Calculated properties

HSE06 predicts that Cd₄ZnSTe₄ [R3m, no. 160] (under biaxial strain of -0.5% in the (112̄0) plane) has a theoretical band gap Eg of 1.17 eV.
HSE06 gives CdIn₂SiAs₃P [Cm, no. 8] a theoretical band gap Eg of 1.16 eV.
PBEsol+DMFT gives Zr3IrNi2Zn3 [P-62m] a theoretical band gap Eg of 0.00 eV.
HSE12s predicts that TiAuNiAl [F4̄3m, no. 216] has a theoretical band gap Eg of 0.00 eV.
HSE06 predicts that LiGaSeS [I212121] has a theoretical band gap Eg of 3.66 eV.
HSE06 gives ScZrIr₂ [Fm3̄m, no. 225] a theoretical band gap Eg of 0.00 eV.
LC-ωPBE gives Ba₂LaNbO₆ [C2/m, no. 12] (uniaxially strained by +1% along [100]) a theoretical band gap Eg of 10.09 eV.
HSE06 predicts that GeSiC2 [R3m] (-0.5% uniaxial strain along [0001]) has a theoretical band gap Eg of 1.17 eV.